Crystal & Space group & Theory & net magnetic moment μ [Bohr magnetons per atom] \\
\hline
CrTiNa$_2$Te$_4$ & P2/m & optB88-vdW & 0.50 \\